According to GGA-PBE, the (001) surface of rock-salt YSb (Fm-3m) (15.3 Å film) has a vacuum work function of 3.94 eV.
According to PBE+D3, a 2D sheet of CuSe (copper selenide) (No. 129) (4-layer-thick film) has a vacuum work function of 5.32 eV.
At the GGA-PBE level, the (110) surface of Fe3C2 (iron carbide) (No. 139) (thickness t = 8.0 Å) shows a vacuum work function of 4.87 eV.
At the WC level, the (11-20) surface of CrPtTe2 (chromium platinum telluride) (No. 164) (thickness t = 4.2 Å) shows a vacuum work function of 4.48 eV.
According to r2SCAN+rVV10, the (11-20) surface of IrAl3 intermetallic (No. 166) (thickness t = 8.6 Å) has a vacuum work function of 4.37 eV.
At the GGA-PBEsol level, the (010) surface of IrCo2Al (Immm) (4.1 Å film) shows a vacuum work function of 4.88 eV.
According to LDA, the (001) Mn surface (No. 213) (thickness t = 7.4 Å) (remark: doubtful) has a vacuum work function of 4.72 eV. Measurements on Mn (I-43m) find a work function of 3.83 eV (average of many determinations).
At the r2SCAN+rVV10 level, a sheet of PbSnSe3 (P3m1) (3 layers) (remark: doubtful) shows a vacuum work function of 5.98 eV.
At the LDA level, the (001) rock-salt CdO surface (thickness t = 20.9 Å) (remark: doubtful) shows a vacuum work function of 5.18 eV.
At the GGA-PBEsol level, the (11-20) surface of MoP (molybdenum phosphide) (No. 187) (thickness t = 6.4 Å) shows a vacuum work function of 4.61 eV.
According to GGA-PBEsol, the (110) surface of MnV (Pm-3m) (8.0 Å film) (remark: doubtful) has a vacuum work function of 4.86 eV.
At the GGA-PBEsol level, the (110) ordered Zr0.5Hf0.5N surface (No. 123) (thickness t = 6.8 Å) shows a vacuum work function of 2.30 eV.